| formula | symmetry | theory | remark | DOS within ~0.4 eV of E$_{F}$ [states/eV per atom] |
|---|---|---|---|---|
| SbAs | Imm2 | DFT (LDA) | doubtful | 0.151 |